{"formula": "amorphous InGaZnO4 of low density (5.24 g/cm³)", "case": "O atom (neighbours Ga at 1.91 Å (which has 4 O), Ga at 1.91 Å (4 O), In at 2.33 Å (5 O), In at 2.42 Å (6 O)), defect-free, quenched sample 5, 1 eV broadening, energy scale calibrated to ZnO's measured peak", "xc": "r2SCAN with half a core hole", "remark": "not checked against measurements; a learned potential made the glass", "O K-edge XANES peak height (absolute cross section, peak 1 of 2) [Mb]": 1.05, "absolute height of the 2nd of 2 peaks in the oxygen K-edge absorption spectrum [Mb]": 1.05}
{"formula": "amorphous gallium-zinc oxide (2:1 Ga:Zn)", "case": "O atom (neighbours Ga at 1.83 Å (which has 4 O), Ga at 1.88 Å (4 O), Zn at 2.06 Å (4 O); 2.06 Å from the defect) at an O vacancy (charge +2; the missing O was bonded to 3 Ga; nearest metals Ga at 2.1 Å, Ga at 2.1 Å, Ga at 2.6 Å, Ga at 2.8 Å and Zn at 2.9 Å), 1 eV line broadening, absolute energy scale set by the measured peak of ZnO", "xc": "r2SCAN with a full core hole", "remark": "not checked against measurements; a learned potential made the glass", "O K-edge XANES peak height (absolute cross section, peak 1 of 2) [Mb]": 1.15, "absolute height of the 2nd of 2 peaks in the oxygen K-edge absorption spectrum [Mb]": 0.99}
{"formula": "amorphous phase of In-Ga-Zn-O with 2:1:3 cation stoichiometry", "case": "O atom (of a hydroxyl; neighbours Zn at 1.97 Å (which has 4 O), Zn at 1.97 Å (4 O), Zn at 2.10 Å (4 O); H at 0.986 Å; 0.99 Å from the defect) at interstitial H (charge +1; as a hydroxyl; nearest metals Zn at 2.4 Å, Zn at 2.5 Å, Zn at 2.6 Å, Ga at 2.9 Å and Zn at 3.2 Å), 1 eV line broadening, absolute energy scale set by the measured peak of ZnO", "xc": "r2SCAN with half a core hole", "remark": "not checked against measurements; a learned potential made the glass; includes a lasting rearrangement of the glass", "O K-edge XAS cross section at the maximum of the sole peak [Mb]": 1.55}